Simulation summary

WOF* → WF* + O* on F-precovered, Si-terminated tetragonal WSi₂(112) (9.6 F/nm²) (slab area 1.24 × 10⁻¹⁴ cm² per cell) was studied in optB88-vdW//rev-vdW-DF2 (remark: the same calculation in rev-vdW-DF2 missed its lab check on clean surfaces' barriers; the surface itself rearranges; the layer rearranges into a higher form than its reference, and a lower one may exist; the barrier may be too high, as the path starts above the reactants' lowest state; may include a further rebuilding of the surface), where its reaction barrier measured from the adsorbed reactant equals 1.65 eV. Within r2SCAN+rVV10//rev-vdW-DF2, the reaction Si(CH3)3(OCH(CH2N(CH3)2)(CH3))* → dmap* + Si(CH3)3* on Ni(111) (dmap: 1-dimethylamino-2-propoxide) (remark: the same calculation in rev-vdW-DF2 missed its lab check) is found to have a reaction barrier measured from the adsorbed reactant of 1.18 eV and an Ea,app (from the gas-phase reactant) of -0.57 eV. the reaction Ni(CH2CHCH2)(Cp)* → Ni(cyclo[CCHCHCHCH])(CH2CHCH2)* + H* on Ni-terminated δ-Ni2Si(100) (axes b < a < c) precovered with 13.4 Si per nm² (slab area 1.05 × 10⁻¹⁴ cm² per cell) was studied in optB88-vdW//rev-vdW-DF2 (remark: the same calculation in rev-vdW-DF2 missed its lab check on clean surfaces' barriers; the surface itself rearranges; DFT didn't follow the whole path), where its reaction barrier measured from the adsorbed reactant equals 1.27 eV and its Ea,app (from the gas-phase reactant) equals -1.06 eV. Within optB88-vdW//rev-vdW-DF2, the reaction Ru(chd)(CO)3* → Ru(CO)3* + chd* on Ru(10-15) precovered with 5.9 NH per nm² (1.69 nm² cell, chd: 1,3-cyclohexadiene) (remark: the same calculation in rev-vdW-DF2 missed its lab check on clean surfaces' barriers; the layer rearranges into a higher form than its reference, and a lower one may exist; an adsorbed state may be short-lived; the search may have missed a lower arrangement of the layer; DFT didn't follow the whole path) is found to have a reaction barrier measured from the adsorbed reactant of 1.47 eV.